Calculations on a Ti dopant on a C site (Ti_C) in 4H-SiC (space group P6₃mc) (4H, Ti_C(h), off-center and interstitial-plus-vacancy-like, charge +1, 1 unpaired electron, free-carrier scattering not included, direction-averaged value) with HSE06 (partly with r²SCAN force constants) + T-matrix and Boltzmann transport (remark: the same calculation in r2SCAN missed its lab check on dopants that give free carriers; the defect's scattering is probably a little low; leaves out scattering by the defect's spin or reorientation; from a small supercell, whose images affect the defect strongly) yield a threshold defect concentration (lowering the lattice thermal conductivity at 300 K by 10%) of 2.4e+18 cm⁻³ and a threshold defect concentration (lowering the lattice thermal conductivity at 300 K by 50%) of 3.9e+19 cm⁻³.
With PBEsol (partly with r²SCAN force constants) + T-matrix and Boltzmann transport, we obtain for La on C's site in C (space group Fd-3m) (neutral, 1 unpaired electron) (remark: the same calculation in r2SCAN missed its lab check; leaves out scattering by the defect's spin or reorientation; rough, as its electronic state depends on the k-points; the force constants are rough; sensitive to a small gap between the defect's levels) a threshold defect concentration (lowering the lattice thermal conductivity at 300 K by 10%) of 1.1e+18 cm⁻³ and a threshold defect concentration (lowering the lattice thermal conductivity at 300 K by 50%) of 1.3e+19 cm⁻³.
Calculations on the B interstitial (Bᵢ) in B3 AlP (q = +1, without phonon-carrier scattering) with r²SCAN + T-matrix and Boltzmann transport (remark: this method missed its lab check on dopants that give free carriers; the defect's scattering is probably a little low) yield a threshold defect concentration (lowering the lattice thermal conductivity at 300 K by 10%) of 4.6e+18 cm⁻³ and a threshold defect concentration (lowering the lattice thermal conductivity at 300 K by 50%) of 7.4e+19 cm⁻³.
Calculations on a Ni dopant on an Al site (Ni_Al) in AlAs (charge-neutral, N↑ − N↓ = 3) with r²SCAN + T-matrix and Boltzmann transport (remark: this method missed its lab check; leaves out scattering by the defect's spin or reorientation) yield a threshold defect concentration (lowering the lattice thermal conductivity at 300 K by 10%) of 1e+19 cm⁻³ and a threshold defect concentration (lowering the lattice thermal conductivity at 300 K by 50%) of 1.5e+20 cm⁻³.
Calculations on a Si dopant on a Zr site (Si_Zr) in monoclinic ZrO₂ (space group P2₁/c) (neutral charge state, relaxed off-site Si, orientation-averaged) with r²SCAN + T-matrix and Boltzmann transport (remark: this method missed its lab check; the host's anharmonic force constants fit less well than usual) yield a threshold defect concentration (lowering the lattice thermal conductivity at 300 K by 10%) of 3.9e+19 cm⁻³ and a threshold defect concentration (lowering the lattice thermal conductivity at 300 K by 50%) of 6.2e+20 cm⁻³.
With PBEsol (partly with r²SCAN force constants) + T-matrix and Boltzmann transport, we obtain for a W dopant on a Ga site (W_Ga) in monoclinic Ga₂O₃ (octahedrally coordinated Ga site, +2 charge state, spin with 1 unpaired electron, without carrier scattering, averaged over crystal directions) (remark: the same calculation in r2SCAN missed its lab check on dopants that give free carriers; the defect's scattering is probably a little low; leaves out scattering by the defect's spin or reorientation) a threshold defect concentration (lowering the lattice thermal conductivity at 300 K by 10%) of 3.3e+19 cm⁻³ and a threshold defect concentration (lowering the lattice thermal conductivity at 300 K by 50%) of 5.7e+20 cm⁻³.
With r²SCAN + T-matrix and Boltzmann transport, we obtain for an As dopant on a N site (As_N) in β-Si₃N₄ (N(6h), q = -2, As displaced off the lattice site, no phonon–free-carrier scattering, orientationally averaged) (remark: this method missed its lab check on dopants that give free carriers; the defect's scattering is probably a little low; may not be converged in the phonon mesh; this method makes the pure crystal's conductivity far too high; a defect's relative effect may be much too large) a threshold defect concentration (lowering the lattice thermal conductivity at 300 K by 10%) of 2.3e+18 cm⁻³ and a threshold defect concentration (lowering the lattice thermal conductivity at 300 K by 50%) of 3e+19 cm⁻³.
With r²SCAN + T-matrix and Boltzmann transport, we obtain for the C interstitial (Cᵢ) in cubic BP (electrically neutral) (remark: this method missed its lab check) a threshold defect concentration (lowering the lattice thermal conductivity at 300 K by 10%) of 1.2e+18 cm⁻³ and a threshold defect concentration (lowering the lattice thermal conductivity at 300 K by 50%) of 2.5e+19 cm⁻³.
Calculations on a Nb dopant on a Zn site (Nb_Zn) in GaInZnO₄ (space group R3m) (orientationally averaged, ordered configuration, +3 charge state, without scattering by free carriers) with HSE06 (partly with r²SCAN force constants) + T-matrix and Boltzmann transport (remark: the same calculation in r2SCAN missed its lab check on dopants that give free carriers; the defect's scattering is probably a little low; the real, disordered material conducts heat much less well) yield a threshold defect concentration (lowering the lattice thermal conductivity at 300 K by 10%) of 1.8e+19 cm⁻³ and a threshold defect concentration (lowering the lattice thermal conductivity at 300 K by 50%) of 4.4e+20 cm⁻³.